DFT results

Within r²SCAN-D4//ωB97X-D3(BJ), the gas-phase dissociative electron attachment e⁻ + SnH3(hmds) → SnH2(hmds) + H⁻ (hmds: bis(trimethylsilyl)amido) (remark: not checked against measurements) is found to have a thermochemical threshold energy at 0 K of 2.30 eV.

the gas-phase dissociative ionization e⁻ + SeMe(NHtBu) → SeMe⁺ + NHtBu + 2 e⁻ was studied in r²SCAN-D4//ωB97X-D3(BJ) (remark: not checked against measurements), where its thermochemical threshold energy at 0 K equals 10.92 eV.